Calculated properties

r2SCAN run on CrMnSi2 [P21] finished: modulus of rigidity (G) = 130 GPa, modulus of elasticity in tension = 320 GPa
r2SCAN+rVV10 run on Mg3SbN [Pm-3m] finished: modulus of rigidity (G) = 70 GPa, modulus of elasticity in tension = 166 GPa
r2SCAN run on NbVInC [P-3m1] finished: modulus of rigidity (G) = 101 GPa, modulus of elasticity in tension = 250 GPa
r2SCAN+U run on Cr2P4O13 [P21/c] finished: modulus of rigidity (G) = 58 GPa, modulus of elasticity in tension = 136 GPa
r2SCAN run on SrIn5 [P6/mmm] finished: modulus of rigidity (G) = 13 GPa, modulus of elasticity in tension = 36 GPa
r2SCAN run on Cu2CdSnSe3S [Cm] finished: modulus of rigidity (G) = 23 GPa, modulus of elasticity in tension = 61 GPa
r2SCAN run on Ti3NbIn2N2 [P3m1] finished: modulus of rigidity (G) = 87 GPa, modulus of elasticity in tension = 220 GPa
r2SCAN+U run on DyCrTeO6 [P-31c] finished: modulus of rigidity (G) = 82 GPa, modulus of elasticity in tension = 211 GPa